{"formula": "amorphous InGaZnO4 (cooled at 3 K/ps)", "case": "In atom (bonded to 5 O; to 6 O without the defect; 2.72 Å from the defect) at interstitial H (charge -1; as a hydroxyl; nearest metals Zn at 2.3 Å, Zn at 2.6 Å, Zn at 2.6 Å, In at 2.7 Å and Zn at 2.9 Å)", "xc": "r2SCAN meta-GGA", "remark": "not checked against measurements; a learned potential made the glass; metals trap two of the electrons, and in HSE06 such forms are almost never as stable as charge +1; includes a lasting rearrangement of the glass; without the cell's charged background, about 0.2 eV higher per unit of positive charge; with the core hole its sign may differ", "initial-state chemical shift of the In 1s binding energy from its mean in the defect-free film [eV]": -0.06, "In 1s BE shift (initial state only, same atom, defective minus pristine) [eV]": 0.19}